First-principles data

tetragonal Pt2SbS4 (I4_1/a)
functional: r2SCAN meta-GGA
reflectance at a wavelength of 450 nm: 47 %
reflectance at a wavelength of 550 nm: 41 %
reflectance at a wavelength of 633 nm: 39 %
reflectance at a wavelength of 650 nm: 38 %

hexagonal MgAuGa (P-62m)
functional: r2SCAN meta-GGA
reflectance at a wavelength of 450 nm: 63 %
reflectance at a wavelength of 550 nm: 63 %
reflectance at a wavelength of 633 nm: 66 %
reflectance at a wavelength of 650 nm: 68 %

tetragonal Ag3GeTe4 (I-42m)
functional: r²SCAN+rVV10
reflectance at a wavelength of 450 nm: 25 %
reflectance at a wavelength of 550 nm: 20 %
reflectance at a wavelength of 633 nm: 25 %
reflectance at a wavelength of 650 nm: 26 %

monoclinic BaAu2In2 (C2/m)
functional: r2SCAN meta-GGA
reflectance at a wavelength of 450 nm: 53 %
reflectance at a wavelength of 550 nm: 56 %
reflectance at a wavelength of 633 nm: 64 %
reflectance at a wavelength of 650 nm: 66 %

trigonal Mg2Pd3In (P-3m1)
functional: r2SCAN meta-GGA
reflectance at a wavelength of 450 nm: 39 %
reflectance at a wavelength of 550 nm: 58 %
reflectance at a wavelength of 633 nm: 74 %
reflectance at a wavelength of 650 nm: 77 %

rhombohedral La2MgAl3 (R-3m)
functional: r2SCAN meta-GGA
reflectance at a wavelength of 450 nm: 63 %
reflectance at a wavelength of 550 nm: 65 %
reflectance at a wavelength of 633 nm: 60 %
reflectance at a wavelength of 650 nm: 59 %

La2RuGe (P21/m)
functional: r2SCAN meta-GGA
reflectance at a wavelength of 450 nm: 51 %
reflectance at a wavelength of 550 nm: 51 %
reflectance at a wavelength of 633 nm: 53 %
reflectance at a wavelength of 650 nm: 53 %

Sc2AgAl3 (P-6m2)
functional: r2SCAN meta-GGA
reflectance at a wavelength of 450 nm: 38 %
reflectance at a wavelength of 550 nm: 51 %
reflectance at a wavelength of 633 nm: 59 %
reflectance at a wavelength of 650 nm: 59 %